Compound, Space group, Case, Method, d(Al–As) of the most stretched bond at biaxial strain ε = 10% [Å], d(Al–As) of the most stretched bond at biaxial strain ε = 12% [Å], d(Al–As) of the most stretched bond at biaxial strain ε = 14% [Å], d(Al–As) of the most stretched bond at biaxial strain ε = 16% [Å], d(Al–As) of the most stretched bond at biaxial strain ε = 18% [Å], d(Al–As) of the most stretched bond at biaxial strain ε = 20% [Å]
AlAs, #216, "in biaxial tension in (111), equal strains in the plane, free along its normal", DFT (r2SCAN), 2.640, 2.681, 2.722, 2.764, 2.806, 2.849